Calculated properties

isolated slab with 6 metal-atom layers built from bulk antipolar Pbca Hf₀.₅Zr₀.₅O₂ in the (010) orientation, indexed on a 10.0 × 5.2 × 5.1 Å cell, Hf and Zr in alternate planes, bare by r2SCAN+rVV10 (remark: not checked against measurements) => mean M–(μ_2-O) bond distance on the face with the lower vacuum energy level 1.98 Å, avg. O Bader charge (bound to 2 cations, lower-E_vac face) -1.24 e, mean M–(μ_3-O) bond distance on the face with the lower vacuum energy level 2.14 Å, avg. O Bader charge (bound to 3 cations, lower-E_vac face) -1.34 e
free-standing (010) slab of polar orthorhombic (Pca21) ZrO₂ with 3 cation layers, polar axis c, bare by r2SCAN+rVV10 (remark: not checked against measurements; it may have no barrier to the lower form; only metastable) => average bond length of 2-fold coordinated O at the surface with the higher vacuum level 1.97 Å, mean QTAIM charge of O coordinated by 2 cations at the surface with the higher vacuum level -1.21 e, average bond length of 3-fold coordinated O at the surface with the higher vacuum level 2.20 Å, mean QTAIM charge of O coordinated by 3 cations at the surface with the higher vacuum level -1.36 e
freestanding nanosheet of polar Pmn2_1-phase HfO₂ with (011) faces and 8 cation layers, indexed on a 3.4 × 5.1 × 3.8 Å cell, bare, faces named by its polarization as cut by r2SCAN+rVV10 (remark: not checked against measurements; the film left that phase as it relaxed, and what it became depends on the search; the phase may yet survive in DFT; a lower form may have been missed) => mean cation–O bond length for 2-coordinate O on the negatively polarized surface 1.98 Å, average Bader charge of 2-fold cation-coordinated oxygen at the negatively polarized surface -1.22 e, mean cation–O bond length for 3-coordinate O on the negatively polarized surface 2.13 Å, average Bader charge of 3-fold cation-coordinated oxygen at the negatively polarized surface -1.33 e, mean cation–O bond length for 4-coordinate O on the negatively polarized surface 2.19 Å, average Bader charge of 4-fold cation-coordinated oxygen at the negatively polarized surface -1.35 e